First-principles data

formula & symmetry & case & method & remark & electron-phonon resistivity at 300 K [μΩ-cm] \\
\hline
CoNiB2 & Amm2 & - & DFT (PBEsol) & - & 15.4 \\
ZrAuAl & P63mc & - & r2SCAN meta-GGA & doubtful & 49.7 \\
TiNbC & I41md & on the lattice of TiVC & DFT (PBEsol) & - & 30.5 \\
Ca2AuZn3 & Cm & - & DFT (PBEsol) & - & 27.1 \\